Simulation summary

crystal & space group & system & functional & remark & M_tot per cell [μB] & largest on-site spin moment [μB] \\
\hline
In2Ga2SSe3 & P3m1 & neutral Ga vacancy (next to 1 Ga and 3 Se), 32-atom cell & PBE+D3(BJ) & doubtful: the moment doesn't fit the electron count, so bands are partly filled on this k-mesh & 0.594 & 0.084 \\
tetragonal SrAu₂O₄ & I4₁/a, No. 88 & neutral V_Sr defect, 28-atom cell & PBE+D3(BJ) & - & 2 & 0.165 \\
trigonal Al₂BAs₃ & P3m1, No. 156 & neutral As_Al defect (site 2 of 2), 24-atom cell & PBE+D4 & doubtful & 0.228 & 0.070 \\
KRbSn2O3 & R-3m & neutral Sn vacancy, 28-atom cell & DFT (r2SCAN) & doubtful: the moment doesn't fit the electron count, so bands are partly filled on this k-mesh & 1.05 & 0.074 \\
C & - & B_C defect in a sheet, 5.56% B & r2SCAN+rVV10 & doubtful: the moment doesn't fit the electron count, so bands are partly filled on this k-mesh & 0.556 & 0.059 \\
tetragonal Ca₂H₂ClBr & P4mm, No. 99 & Se_Cl defect, 1 in 4 & PBE+D4 & - & 0.926 & 0.360 \\
monoclinic Na₄MnFeCl₈ & P2/m, No. 10 & Pb_Na defect (7-fold site), 25% Pb & DFT (PBEsol) & doubtful: the moment doesn't fit the electron count, so bands are partly filled on this k-mesh & 8.571 & 4.228 \\
rhombohedral GaAlO₃ & R3̄, No. 148 & Pb_Ga defect, 1 in 8 & DFT (PBE) & - & 0.924 & 0.242 \\